Simulation summary

amorphous gallium zinc oxide with an atomic Ga:Zn ratio of 2:1, Zn atom (bonded to 4 O at 1.85 to 2.00 Å), defect-free, melt-quenched sample 4 | DFT (r2SCAN) (remark: such values missed their lab check; a learned potential made the glass) | C_Q (e²qQ/h) of ⁶⁷Zn -16.7 MHz | EFG asymmetry parameter η 0.63
the reactant complex of the gas-phase ligand exchange NbHF4 + BH3 → NbH2F3 + BH2F, singlet | ωB97M-V//ωB97X-D3(BJ) (remark: not checked against measurements) | H − H(separated reactants) at 298 K -107.3 kJ/mol
monoclinic O2Zr in P2_1/c, Hf_Zr-O_i pair, charge -2, atom: Zr with 8 O at 2.07 to 2.40 Å, 2.1 Å from the defect | DFT (r2SCAN) | QTAIM atomic charge of Zr in the ground state 2.63 e | defect-induced change in the Bader charge on zirconium -0.03 e
amorphous HfO2 with 6.7 OH per nm², C atom (in C9H21O3Ti; bonded to H, O and 2 C; one of 3 alike) of the adsorbed product of the step O-H* + Ti(OiPr)4 → O-Ti(OiPr)3* + iPrOH, coverage 0.84 per nm² | r2SCAN ΔSCF on r2SCAN+rVV10 geometries (remark: its lab check passed, but had no case like this; one small patch, and a learned potential made the glass; the product may have lower forms) | BE(C 1s) relative to E_vac of the surface prior to adsorption (single-line experimental calibration) 290.76 eV
pre-reaction complex of the gas-phase ligand exchange HfHI3 + AlH3 → HfH2I2 + AlH2I, total electron spin 0 | PBE0-D3(BJ)//ωB97X-D3(BJ) (remark: not checked against measurements) | H − H(separated reactants) at 298 K -178.0 kJ/mol
AsGa, Ga_As-S_As pair, charge +1, spin 1, about Cs symmetry, nucleus: S with 4 Ga at 2.44 to 2.50 Å, part of the defect, 4.03 Å from the atom with the most spin | hybrid DFT (HSE06) (remark: the ground state is unsure; the isotropic part lacks core polarization) | ³³S principal hyperfine coupling constant of smallest magnitude -0.46 MHz | ³³S A-tensor eigenvalue with the middle absolute value -1.02 MHz | sulfur-33 hyperfine interaction principal value of greatest magnitude -1.08 MHz
Co diffusion along the (21-31) twin boundary in hcp Ru | RPBE (remark: the same calculation in r2SCAN missed its lab check) | Co–V pair migration energy along [-12-1-3] (Ru sites) 1.36 eV | migration barrier of the pair of substitutional Co and a vacancy on Ru sites (in the plane, perpendicular to [-12-1-3]) 1.92 eV | E_m of the Co interstitial/interstitialcy along [-12-1-3] 1.33 eV | migration barrier of the Co interstitial or interstitialcy (in the plane, perpendicular to [-12-1-3]) 1.86 eV
diamond cubic Si in Fd-3m, Pt on Si's site next to Se on Si's site, charge +1, spin 1/2, about C1 symmetry, nucleus: Pt with 3 Si at 2.32 to 2.34 Å and 1 Se at 2.52 Å, part of the defect and with the most spin | PBEsol on HSE06 geometries (remark: transition-metal guests' couplings missed their lab check; sensitive to the k-mesh; rough, as it's sensitive to the k-mesh; the orbital term is left out, and may be large) | b(¹⁹⁵Pt) (A_∥ = a_iso + 2b) 137 MHz
amorphous form of In2O3, O atom (bonded to 4 In; 2.74 Å from the defect) at interstitial H (charge -1; as H on metal; nearest metals In at 1.8 Å, In at 2.0 Å, In at 3.1 Å, In at 3.2 Å and In at 3.2 Å) | DFT (r2SCAN) (remark: such values missed their lab check; a learned potential made the glass; usually not the lowest form at this charge) | electric quadrupole coupling constant C_Q of the O-17 nucleus 2.83 MHz | EFG asymmetry parameter η 0.74
ZrSiO4 in I41/amd, interstitial H, charge +1, C1 symmetry | HSE06 at r2SCAN's lattice | bond length r(H–O) in the defect centre 0.991 Å | H...O separation between the hydrogen of the defect and the closest acceptor it points towards 1.895 Å
FeCl2(10-14), top Fe atom (originally bonded to 5 Cl) carrying 1 TMEDA (TMEDA = tetramethylethylenediamine), 1.50 nm² cell | r2SCAN+rVV10 | atomic charge of Fe from Bader analysis 1.32 e | sum of the Bader charges of the ligands 0.17 e | outward shift of the Fe atom 0.43 Å | d_min(Fe–surface) 2.33 Å | number of surface bonds retained by the Fe atom 5
amorphous In-Zn oxide (In:Zn = 1:5), Zn atom (bonded to 4 O; 3.45 Å from the defect) at an O vacancy (charge +2; the missing O was bonded to 4 Zn; nearest metals Zn at 2.1 Å, Zn at 2.4 Å, Zn at 2.5 Å, Zn at 3.1 Å and Zn at 3.2 Å) | HSE06 on r2SCAN geometries (remark: such values missed their lab check; a learned potential made the glass; includes a lasting rearrangement of the glass) | C_Q (e²qQ/h) of ⁶⁷Zn -15.3 MHz
Ga vacancy with added 3 H near the interface of SiO2 on the polar faces of GaN, 3.3 Å deep in GaN, interface 1, Ga-face (0001) GaN/SiO2 | HISS (remark: one site in one model; not checked against measurements) | total binding energy with respect to 3 isolated H atoms (positive = stable), with the charge state held at 0 14.15 eV | E_bind (positive = bound) referenced to 3 H atoms in vacuum, E_F = (E_VBM + E_CBM)/2 of GaN 13.63 eV | energy gained on binding 3 isolated hydrogen atoms, Fermi level at the CBM of GaN 8.31 eV
reaction 5 Ti(CH3)2Cp2(g) + 13 SiH3N(CH3)2(g) → Ti5Si3(s) + 10 cyclo[CH(SiH3)CHCHCHCH](g) + 13 CH3NCH2(g) + 5 C2H4(g) + 16 H2(g) | ωB97M(2) with measured sublimation enthalpies and rev-vdW-DF2's formation energy of the solid (remark: the same calculation in ωB97M-V missed its lab check) | Δ_rH(298 K) 25.33 eV
interstitial Ca in phosphosilicate glass, one P to every eight Si, cell average, taking the minimum-energy configuration from each cell | DFT (r2SCAN) (remark: not checked against measurements; the glass is a bond-switching model) | (+2/0) level relative to the valence band maximum 2.74 eV
hexagonal La2O3 in P-3m1, Hf on La's site next to a vacancy of O, charge 0, spin 1/2, on the O site with 4 La at a mean 2.39 Å, about Cs symmetry, nucleus: La with 7 O at 2.37 to 2.88 Å, 3.75 Å from the atom with the most spin, mean of 2 alike | hybrid DFT (HSE06) (remark: hardly checked against measurements for such a metal; this charge is never the stable one; the orbital term is left out, and may be large; the isotropic part lacks core polarization) | ¹³⁹La isotropic hyperfine coupling constant -14.3 MHz | ¹³⁹La dipolar hyperfine term A_dip (A∥ = A_iso + 2A_dip) 2.24 MHz
InGaZnO4 (R3m) with Ta on 4% of the Ga sites (4.9×10²⁰ cm⁻³), crystal with Ga and Zn in separate layers, periodic array of neutral dopants, at the undoped r2SCAN lattice, no spin-orbit coupling | LAK on r2SCAN geometries (remark: not checked against measurements) | lowest Ta d-level centroid in the CB, E − E_VBM 3.90 eV | lower edge of the lowest Ta d band in the conduction band relative to the VBM 3.85 eV | top of the lowest Ta d level in the conduction band above the valence band edge 3.93 eV | occupation of the lowest Ta d level in the conduction band 0.0 % | Ta site-projected fraction of the lowest Ta d-like CB state 68 %
(101) surface of α-cristobalite SiO2 with 4.9 Q³ silanols/nm², band of the bend of OH bonded to Si (the lower in wavenumber of 2 such; one mode per cell) at the reacting site after the step Ge-O-H* + Hf(NMe2)4 → Ge-O-Hf(NMe2)3* + HNMe2 (earlier: GeCl4 binds at O-H and loses Cl as HCl, then H2O replaces the grafted group's Cl with OH, releasing HCl (three times)), cell area 1.6 nm² | r2SCAN+rVV10 (remark: the product may have lower forms) | portion of the band attributable to the stated motion 75 %
Zn2SnO4 in P4122, Er on Sn's site | DD-RSH-CAM (remark: a charge may not be stable; the host's gap may be too wide; this method missed its lab check; 4f levels left out) | (0/−1) level relative to the valence band maximum 1.88 eV | (0/−1) level's depth below the conduction band minimum 2.90 eV
dissociation of adsorbed MoOF4 into adsorbed MoF4 and O on CO-precovered Mo(110) (10.7 CO per nm²), surface cell area 1.12 nm² | harmonic transition-state theory on RPBE//rev-vdW-DF2 (remark: the barrier may be far too high, as the path may not begin at the reactant's lowest pose; the saddle has no imaginary mode on a rigid slab; any barrier to entering the layer is left out; may be too fast, as any rise to the separated fragments isn't counted) | decadic logarithm of the reactive sticking coefficient at 300 °C in the absence of blocking by the layer -21.9
HfSSe on ZrS2 with the S plane at the interface (S-Hf-Se upward), AbC AbC stacking, stacking listed bottom to top, anions in uppercase, layers strained to a common in-plane lattice constant | r2SCAN+rVV10 (remark: not checked against measurements) | distance from the top atomic plane of the lower layer to the bottom atomic plane of the upper layer 3.018 Å | electrostatic potential jump from the vacuum below to the vacuum above -20.2 mV | interlayer shear phonon frequency with the layers treated as rigid 17.7 1/cm | interlayer breathing frequency ω_LB in the rigid-layer model 34.8 1/cm | electron transfer from the bottom layer to the top layer -0.88 ×10¹² cm⁻²
a-InGaZnO (In:Ga:Zn = 5:1:6), O atom (bonded to 2 In and 2 Zn; 3.36 Å from the defect) at an O vacancy (charge 0; the missing O was bonded to 4 Zn; nearest metals Zn at 1.5 Å, Zn at 1.6 Å, Zn at 1.7 Å, Zn at 2.9 Å and Zn at 3.2 Å) | DFT (r2SCAN) (remark: such values missed their lab check; a learned potential made the glass) | electric quadrupole coupling constant C_Q of the O-17 nucleus 5.45 MHz | EFG asymmetry parameter η 0.30
Br/Ge(100) at a coverage of 4.7 nm⁻² (substrate initially bare with p(2×2) buckled dimers), recoil ejection of Br from the surface, outward normal impulse on an outermost bromine atom bound to 1 surface germanium atom, 1.28 nm² simulation cell at 0 K | r2SCAN molecular dynamics (remark: this method missed its lab check on differences between elements' cohesive energies; from the kinematics of one elastic head-on hit from behind, so not a sputtering threshold) | binary-collision lower limit on the He ion energy needed for the threshold recoil 19.7 eV | binary-collision lower limit on the Ne ion energy needed for the threshold recoil 5.57 eV | binary-collision lower limit on the Ar ion energy needed for the threshold recoil 4.03 eV | binary-collision lower limit on the Kr ion energy needed for the threshold recoil 3.59 eV | binary-collision lower limit on the Xe ion energy needed for the threshold recoil 3.81 eV | electron energy E_e required to produce the threshold recoil in a head-on elastic collision 117 keV
CH3CHCH2 on the Sc/Si-terminated ScSi(010) surface (c < a < b setting) | RPBE//rev-vdW-DF2 (remark: the same calculation in rev-vdW-DF2 missed its lab check) | binding energy to the surface (negative if bound) -0.03 eV | formation energy with CH4(g) and H2(g) as reference states 3.01 eV
CTi in Fm-3m, He_i defect, a further low-energy defect structure, host C dislodged to an off-lattice position by He taking its site, 6 Ti and 4 C around the He atom, which lies 0.43 Å from the closest ideal C site | DFT (r2SCAN) | shortest helium-titanium distance 2.14 Å | shortest helium-carbon distance 2.51 Å
O2(ads) → 2 O(ads) on Ir(111) with 7.8 preadsorbed Cl atoms per nm², surface cell area 1.03 nm² | r2SCAN+rVV10//rev-vdW-DF2 (remark: the same calculation in rev-vdW-DF2 missed its lab check on clean surfaces' barriers; the layer rearranges into a higher form than its reference, and a lower one may exist; the search may have missed a lower arrangement of the layer; any barrier to entering the layer is left out) | saddle-point energy with respect to the gaseous reactant -0.51 eV
HfO4Si in I4_1/amd, vanadium replacing hafnium, spin magnetic moments of 2 and 3 μB in charge states -1 and -2, respectively | DFT (r2SCAN) (remark: from an extrapolated curve; such barriers missed their lab check, and real ones can be far lower) | classical activation energy for electron capture at charge -1, from the CC diagram 0.03 eV
scission of surface-bound Co(CH2CHCH2)(CO)2 into surface-bound Co(CO)2 and CH2CHCH2 on the Co/Si termination of CoSi2(110) | RPBE//rev-vdW-DF2 (remark: this method puts whole depositions too far uphill) | reaction energy with each species adsorbed separately -0.35 eV
the reaction Rh(cod)(Cp)* → Rh(cyclo[CCHCHCHCH])(cod)* + H* on Rh(211) precovered with 11.2 H per nm², 1.78 nm² cell, cod: 1,5-cyclooctadiene | r2SCAN+rVV10//rev-vdW-DF2 (remark: the same calculation in rev-vdW-DF2 missed its lab check on clean surfaces' barriers; the slab's lower magnetic state isn't used) | saddle-point energy with respect to the gaseous reactant -1.94 eV | ΔE_a,app (covered − clean), with gas-phase reference states 1.44 eV
the reaction SiHBr2* → SiHBr* + Br* on Mo/Si-terminated tetragonal MoSi2(110) | RPBE//rev-vdW-DF2 (remark: not checked against measurements) | reaction energy with each species adsorbed separately -0.35 eV
amorphous CaMgSi2O6, reaction Mg-O + HF → Mg-F + H-O of one molecule with one Mg-O bond, at one 2 Å bond picked for a low transition state, with the attacked Mg bonded to 5 O, and the leaving O to 1 Si, 2 Mg and 1 Ca at angles of 93°, 113° and 118° to the bond | r2SCAN on r2SCAN+rVV10 geometries (remark: the same calculation in r2SCAN+rVV10 missed its lab check on reaction energies; a learned potential made the glass; other bonds change too; the search is unsure in glasses with a metal; the molecule splits at another bond first; the attacked bond doesn't fully break) | Δ_rE relative to the infinitely separated molecule and glass, negative if exoergic -1.36 eV
bixbyite O3Sc2, H_i defect, charge -1, C3 symmetry, local vibrational mode: the 2nd highest of 2 | DFT (r2SCAN) | H→D isotope shift of the defect's harmonic vibrational frequency -229.5 1/cm | ratio of harmonic wavenumbers before and after replacing the H atom in the defect with deuterium 1.312